First-principles data

According to r²SCAN-D4//ωB97X-D3(BJ), gaseous SnH3(NHtBu) (name: (tert-butylamido)trihydridotin) (remark: not checked against measurements; the ion is at best metastable) has an electron affinity (adiabatic) of -0.05 eV and a vertical detachment energy of the anion of 1.18 eV.
According to DFT (r2SCAN), an O atom (bonded to 2 In and 2 Zn; 2.99 Å from the defect) at an O vacancy holding one H (charge +1; as H on metal; the missing O was bonded to 1 In, 1 Ga and 1 Zn; nearest metals Ga at 1.8 Å, In at 2.0 Å, Zn at 2.8 Å, In at 3.4 Å and Zn at 3.7 Å) in amorphous oxide with a metal composition of In:Ga:Zn = 5:1:6 (remark: such values missed their lab check; a learned potential made the glass) has a nuclear quadrupole coupling constant C_Q of ¹⁷O of -2.75 MHz and a quadrupolar asymmetry of 0.55.
According to LAK ΔSCF on r²SCAN geometries, a Ga atom (neighbours O at 1.83, 1.89 and 1.96 Å; H at 1.57 Å; nearest metal Ga at 3.00 Å; 1.57 Å from the defect) at an O vacancy holding two H (charge +2; as one H on metal and a hydroxyl; the missing O was bonded to 1 Ga and 2 Zn; nearest metals Ga at 1.8 Å, Zn at 2.5 Å, Zn at 2.8 Å, In at 3.1 Å and Ga at 3.7 Å) in amorphous InGaZnO4 of low density (4.75 g/cm³) (remark: not checked against measurements; a learned potential made the glass; without the cell's charged background, about 0.2 eV higher per unit of positive charge) has a Ga 2p XPS binding energy shift vs. the mean over Ga atoms in the defect-free film of 1.23 eV.
At the LDA on r²SCAN geometries level, slip by 1/3[-12-10] on (10-10) in InP in P63mc (short-spacing cut, adjacent atomic layers separated by 1.20 Å) (remark: not checked against measurements) shows a γus (normal relaxation only) of 1721 mJ/m².
At the scalar-relativistic r²SCAN level, a two-atom system of uncharged Nb and Pd in free space (most stable electronic state found) shows a HOMO level at 0.3 Å separation of -4.37 eV, a HOMO level at 0.35 Å separation of -4.35 eV, a HOMO level at 0.4 Å separation of -3.38 eV, a HOMO level at 0.45 Å separation of -3.65 eV, a HOMO level at 0.5 Å separation of -4.18 eV and a HOMO level at 0.6 Å separation of -3.14 eV.
According to optB88-vdW//r²SCAN+rVV10, the reaction Mo(CO)5* + H2 → Mo(CO)4(H2)* + CO on amorphous TiO2 substrate (OH coverage 4.1 nm⁻²) on which Mo(CO)6 has reacted to give surface-bound Mo(CO)5 and free CO (surface cell area 1.46 nm²) (remark: not checked against measurements; one patch of a glass that a learned potential made) has a reaction energy with the products still adsorbed, referenced to the separated reactants of 0.75 eV, a reaction energy between isolated reactants and isolated products of 0.95 eV and an energy of desorption of the volatile product of 0.20 eV.
According to DFT-PBEsol, migration of the gallium interstitial in α-quartz SiO2 (path: the lowest for long-range travel along one line, charge +3) (remark: a rival form or path lies close; not checked against measurements) has an activation volume for migration (positive when the barrier increases with pressure) of -4.4 Å^3, a strain derivative of the migration barrier for biaxial strain in the (001) plane (tensile positive) of -9 meV/%, a min. dE_m/dε over orientations (uniaxial stress ∥ [100], tensile ε > 0) of -21 meV/% and a highest change in migration barrier per unit tensile strain over all orientations, uniaxial stress along [100] of 27 meV/%.
At the DFT (r2SCAN) level, an In atom (neighbours O at 2.10, 2.12, 2.15, 2.17, 2.20 and 2.37 Å; nearest metal Zn at 2.89 Å; 5.36 Å from the defect) at an O vacancy holding one H (charge 0; as H on metal; the missing O was bonded to 2 In and 1 Ga; nearest metals Zn at 1.7 Å, Ga at 1.9 Å, In at 2.4 Å, In at 2.5 Å and In at 3.8 Å) in amorphous oxide with a metal composition of In:Ga:Zn = 1:2:1 (remark: a learned potential made the glass; it may ionize in a larger cell; this form is never the stable one in HSE06) shows an atomic s spin population ρs in the PAW sphere of 0.006 electrons, a l = 1 projected spin population in the atom's PAW augmentation sphere of 0.003 electrons and an on-site d spin population (PAW sphere) of 0.001 electrons.
According to PBE0-D3(BJ)//ωB97X-D3(BJ), the gas-phase dissociative electron attachment e⁻ + ZnCl(dmae) → ZnCl⁻ + dmae (dmae: 2-dimethylaminoethoxo) (remark: not checked against measurements) has a minimum energy thermochemically required for the reaction at 0 K of 1.91 eV.
At the B2GP-PLYP-D3(BJ)//ωB97X-D3(BJ) level, the gas-phase dissociative ionization e⁻ + Hguan → CH3CHNHC(N(CH3)2)NCH(CH3)2 + CH3⁺ + 2 e⁻ (parent molecule: N,N'-diisopropyl-N'',N''-dimethylguanidine) (remark: this method's mean absolute error is over its lab check's limit) shows a minimum energy thermochemically required for the reaction at 0 K of 13.18 eV.
According to r²SCAN-D4//ωB97X-D3(BJ), the gas-phase ion-pair formation e⁻ + TiCl3(NMe2) → TiCl3⁻ + NMe2⁺ + e⁻ (remark: not checked against measurements; a ground state's spin is unsure; the ion is taken intact, though it has a lower isomer) has a minimum energy thermochemically required for the reaction at 0 K of 9.96 eV.
According to DFT (r2SCAN), the F_i defect in bixbyite In2O3 in Ia-3 (in the q = -1 charge state) has a minimum principal value of the onsite force-constant tensor Φii of the fluorine atom of 4.9 eV/Å², a middle eigenvalue of the on-site force-constant matrix of F of 11.4 eV/Å² and a largest eigenvalue of the on-site force-constant matrix of F of 11.4 eV/Å².
At the RPBE on rescaled rev-vdW-DF2 geometries level, a single Cu dopant replacing a host atom 4.2 Å under the Ru(0001) surface (remark: the same calculation in rev-vdW-DF2 missed its lab check on pure metals) shows a Cu-for-Ru substitution energy vs. solid copper and ruthenium of 0.78 eV.
At the PBEsol at r²SCAN's lattice level, the F_N defect in hexagonal GaN (charge +2, C3v symmetry, atom: the defect's F, with 4 Ga as neighbours) shows a highest local vibrational mode (LVM) frequency with only this atom allowed to move (72-site supercell, single-k-point sampling) of 228 cm^-1.
According to hybrid DFT (HSE06), the (V_O–Al_Hf) defect complex in ordered Hf0.5Zr0.5O2 in Pc (atomically ordered alloy, global-minimum geometry for each charge state q) (remark: not checked against measurements) has a (0/-) defect level above the top of the valence band of 4.32 eV, a pressure coefficient of the (0/-1) transition level relative to the valence band maximum of 7 meV/GPa and a d[EC − ε(0/-1)]/dP of 4 meV/GPa.
At the DFT (r2SCAN) level, the (N_i–H_i) defect complex in monoclinic HfO2 in P21/c (overall spin moment 0 μB when the defect charge is 0, 1 μB when it is -1) (remark: one charge is never the lowest (negative U); from an extrapolated curve; such barriers missed their lab check, and real ones can be far lower) shows an electron capture barrier Eb (classical, CCD, initial charge state q = 0) of 0.23 eV and a Marcus-theory energy barrier to electron capture, initial charge 0 of 0.11 eV.
According to binary-encounter-Bethe (BEB) theory on Hartree-Fock orbitals with an ωB97M-V threshold, gaseous MgH(OMe) (name: hydrido(methoxo)magnesium) (remark: not checked against measurements) has a total cross section for ionization by electron impact at 10 eV of 0.172 Å², a total cross section for ionization by electron impact at 12 eV of 1.12 Å², a total cross section for ionization by electron impact at 15 eV of 2.37 Å², a total cross section for ionization by electron impact at 20 eV of 4.29 Å², a total cross section for ionization by electron impact at 30 eV of 6.71 Å² and a total cross section for ionization by electron impact at 50 eV of 8.38 Å².
At the RPBE ΔSCF on r²SCAN+rVV10 geometries level, a C atom (in C6H15O3Si; bonded to 2 H, O and C; C-O 1.44 Å, C-C 1.51 Å; one of 2 alike) of reacted Si(OEt)4 (split into C6H15O3Si (on W) and C2H5O (on W)) on bare W(110) (coverage 0.88 per nm²) (remark: its lab check passed, but had no case like this; other products may be lower) shows a C 1s BE (vs. EF, one-point calibration to experiment) of 286.25 eV.
At the RPBE ΔSCF on r²SCAN+rVV10 geometries level, a Br atom (bonded to Hf, and to Ti of the surface; one of 4 alike) of intact adsorbed HfBr4 on clean TiN(100) slab (surface coverage 0.86 nm⁻²) (remark: its lab check passed, but had no case like this) shows a Br 3d5/2 BE (vs. EF, one-point calibration to experiment) of 69.91 eV.
At the LAK on r²SCAN geometries level, an O atom (neighbours In at 2.07 Å (which has 5 O), In at 2.10 Å (5 O), In at 2.12 Å (4 O), In at 2.53 Å (6 O); 2.79 Å from the defect) at an O vacancy holding two H (charge 0; as two H on metals; the missing O was bonded to 4 In; nearest metals In at 2.2 Å, In at 2.2 Å, In at 2.2 Å, In at 2.3 Å and In at 3.7 Å) in amorphous oxide with a metal composition of In:Ga:Zn = 4:1:1 (remark: such values missed their lab check; a learned potential made the glass; includes a lasting rearrangement of the glass) shows a nuclear quadrupole coupling constant C_Q of ¹⁷O of 2.48 MHz and a quadrupolar asymmetry of 0.62.
According to DD-RSH-CAM, the Cr_i defect in rhombohedral BaTiO3 (remark: this charge state isn't settled) has a nearest-neighbour distance dNN of Cr (neighbour: O), charge +6 of 1.57 Å, a nearest-neighbour distance dNN of Cr (neighbour: O), charge +3 of 1.81 Å and a nearest-neighbour distance dNN of Cr (neighbour: O), charge +2 of 1.95 Å.
According to DFT (LDA), rutile-type TiO2 with 1 Al and 1 Ta substituted on the Ti sublattice per 8-formula-unit cell (lowest-energy configuration found, (001) film under +2% biaxial strain, space group Cm, ideal rutile axes with a ≤ b) (remark: not checked against measurements; the cell is polar, so this may be a frozen ferroelectric's response; undoped rutile TiO2 comes out much too soft; includes local shifts around the defects) has a polarization P from ionic displacements and formal charges of 6.2 μC/cm².
At the ωB97M-V without VV10//ωB97X-D3(BJ) level, gaseous Ge(dmamp) (name: (1-dimethylamino-2-methyl-2-propoxo)germanium) (remark: not checked against measurements) shows a mean static electronic polarizability volume α′ of 18.9 Å^3.
At the ωB97M-V/C-PCM//B3LYP-D4 level, the wet-etch step in which aqueous HF2⁻ breaks the Si-O bond of the SiO2 cluster model Si(OH)3-OSi(OH)3 (associative attack at 1 molar etchant, with 2 more water molecules included explicitly) (remark: this method missed its lab check; the change with temperature is unreliable) shows a log10 of the pseudo-first-order Eyring rate constant per bond in s⁻¹ at 80 °C and 1 mol/L etchant of 6.0.